Simulation summary

- zinc-blende GaAs (F-43m), C on As's site next to a vacancy of As, charge +1, spin 1/2, about Cs symmetry, nucleus: As with 4 Ga at 2.44 to 2.47 Å, 2.44 Å from the atom with the most spin: DD-PBE0 on HSE06 geometries (remark: this charge is never the stable one) quadrupole coupling constant e²qQ/h of ⁷⁵As 28.6 MHz, integrated spin magnetization in the atom's Voronoi volume 0.042 electrons